DFT results

According to r²SCAN, Mo$_{2}$Co$_{3}$Ir$_{3}$ (Amm2) has a resistivity–mean free path product along the worst axis of 24.1 ×10⁻¹⁶ Ω m².